Simulation summary

Within rev-vdW-DF2, an ordered monolayer of the alcohol C18H38O (R-OH → RO* + H*, R = octadecyl, H* on a surface anion) on clean GaN(10-10) surface (2.43 molecules per nm², 2 per cell) (remark: this kind of calculation missed its lab check) is found to have a film thickness from the topmost atom of the uncoated substrate to the topmost atom of the monolayer, ignoring hydrogen of 11.1 angstrom. Within rev-vdW-DF2, an ordered monolayer of the thiol C6H6S (R-SH → RS* + ½ H2, R = phenyl) on clean rhenium (0001) surface (5.08 molecules per nm², 2 per cell) (remark: this kind of calculation missed its lab check) is found to have a film thickness from the topmost atom of the uncoated substrate to the topmost atom of the monolayer, ignoring hydrogen of 6.4 angstrom. Within rev-vdW-DF2, an ordered monolayer of the alkene C10H20 (Ge-H* + R-CH=CH2 → Ge-CH2CH2R*, R = octyl) on H-terminated Ge(111) (one H per surface Ge atom) (4.81 molecules per nm², 2 per cell) (remark: this kind of calculation missed its lab check) is found to have a film thickness from the topmost atom of the uncoated substrate to the topmost atom of the monolayer, ignoring hydrogen of 11.4 angstrom. An ordered monolayer of the thiol C10H5F17S (R-SH → RS* + ½ H2, R = 1H,1H,2H,2H-perfluorodecyl) on clean ZrN(100) surface (2.73 molecules per nm², 2 per cell) was studied in rev-vdW-DF2 (remark: this kind of calculation missed its lab check), where its film thickness from the topmost atom of the uncoated substrate to the topmost atom of the monolayer, ignoring hydrogen equals 12.2 angstrom. Within rev-vdW-DF2, an ordered monolayer of the phosphonic acid C11H23O3P (R-PO(OH)2 → RPO3H* + H*, R = undec-10-enyl, H* on a surface anion) on (001) face of bare monoclinic HfO2 (3.79 molecules per nm², 1 per cell) (remark: this kind of calculation missed its lab check; includes a rearrangement of the surface) is found to have a film thickness from the topmost atom of the uncoated substrate to the topmost atom of the monolayer, ignoring hydrogen of 10.9 angstrom. An ordered monolayer of the amine C10H6F17N (R-NH2 → RNH2*, R = 1H,1H,2H,2H-perfluorodecyl) on bare α-Al2O3(1-102) slab (3.08 molecules per nm², 3 per cell) was studied in rev-vdW-DF2 (remark: this kind of calculation missed its lab check), where its film thickness from the topmost atom of the uncoated substrate to the topmost atom of the monolayer, ignoring hydrogen equals 12.3 angstrom. Within rev-vdW-DF2, an ordered monolayer of the carboxylic acid C12H22O2 (R-COOH → RCOO* + ½ H2, R = undec-10-enyl) on bare Ir(111) (4.49 molecules per nm², 2 per cell) (remark: this kind of calculation missed its lab check) is found to have a film thickness from the topmost atom of the uncoated substrate to the topmost atom of the monolayer, ignoring hydrogen of 13.6 angstrom. Within rev-vdW-DF2, an ordered monolayer of the alcohol C10H5F17O (R-OH → RO* + H*, R = 1H,1H,2H,2H-perfluorodecyl, H* on a surface anion) on bare β-Ga2O3(010) (2.91 molecules per nm², 2 per cell) (remark: this kind of calculation missed its lab check) is found to have a film thickness from the topmost atom of the uncoated substrate to the topmost atom of the monolayer, ignoring hydrogen of 11.8 angstrom. An ordered monolayer of the amine C4H11N (R-NH2 → RNH2*, R = butyl) on bare MgO(100) (3.79 molecules per nm², 1 per cell) was studied in rev-vdW-DF2 (remark: this kind of calculation missed its lab check), where its film thickness from the topmost atom of the uncoated substrate to the topmost atom of the monolayer, ignoring hydrogen equals 5.0 angstrom. Within rev-vdW-DF2, an ordered monolayer of the thiol C8H18S (R-SH → RS* + H*, R = octyl, H* on a surface anion) on clean RuO2(110) surface (5.1 molecules per nm², 2 per cell) (remark: this kind of calculation missed its lab check; r2SCAN+rVV10's magnetism here may be an artefact; a packing that reacted further is lower, so the layer may not last; without spin, though the layer may be magnetic) is found to have a film thickness from the topmost atom of the uncoated substrate to the topmost atom of the monolayer, ignoring hydrogen of 11.2 angstrom. An ordered monolayer of the silanetriol C10H7F17O3Si (O-H* + R-Si(OH)3 → O-Si(OH)2R* + H2O, R = 1H,1H,2H,2H-perfluorodecyl) on hydroxylated wurtzite ZnO(0001), with 5.6 bridging OH per nm² (3.7 molecules per nm², 2 per cell) was studied in rev-vdW-DF2 (remark: this kind of calculation missed its lab check; the polar slab has an unscreened field; the silanes aren't cross-linked; protons moved, so the layer isn't quite the equation's product; includes a rearrangement of the surface), where its film thickness from the topmost atom of the uncoated substrate to the topmost atom of the monolayer, ignoring hydrogen equals 14.9 angstrom. Within rev-vdW-DF2, an ordered monolayer of the phosphonic acid C2H7O3P (R-PO(OH)2 → RPO3H* + H*, R = ethyl, H* on a surface anion) on rutile SnO2, clean (110) surface (4.66 molecules per nm², 2 per cell) (remark: this kind of calculation missed its lab check; sensitive to the slab's thickness; not every molecule is bonded to the surface) is found to have a film thickness from the topmost atom of the uncoated substrate to the topmost atom of the monolayer, ignoring hydrogen of 4.6 angstrom. An ordered monolayer of the sulfonic acid C8H18O3S (R-SO3H → RSO3* + ½ H2, R = octyl) on clean rhodium (111) surface (4.6 molecules per nm², 2 per cell) was studied in rev-vdW-DF2 (remark: this kind of calculation missed its lab check), where its film thickness from the topmost atom of the uncoated substrate to the topmost atom of the monolayer, ignoring hydrogen equals 11.3 angstrom. An ordered monolayer of the sulfonic acid C6H6O3S (R-SO3H → RSO3* + H*, R = phenyl, H* on a surface anion) on bare rutile TiO2(110) (2.61 molecules per nm², 1 per cell) was studied in rev-vdW-DF2 (remark: this kind of calculation missed its lab check; sensitive to the slab's thickness), where its film thickness from the topmost atom of the uncoated substrate to the topmost atom of the monolayer, ignoring hydrogen equals 4.4 angstrom. An ordered monolayer of the alcohol C18H38O (R-OH → RO* + ½ H2, R = octadecyl) on clean TiN(100) surface (3.2 molecules per nm², 2 per cell) was studied in rev-vdW-DF2 (remark: this kind of calculation missed its lab check), where its film thickness from the topmost atom of the uncoated substrate to the topmost atom of the monolayer, ignoring hydrogen equals 14.7 angstrom. An ordered monolayer of the phosphonic acid C4H11O3P (R-PO(OH)2 → RPO3H* + ½ H2, R = butyl) on clean niobium (110) surface (5.21 molecules per nm², 2 per cell) was studied in rev-vdW-DF2 (remark: this kind of calculation missed its lab check), where its film thickness from the topmost atom of the uncoated substrate to the topmost atom of the monolayer, ignoring hydrogen equals 8.0 angstrom.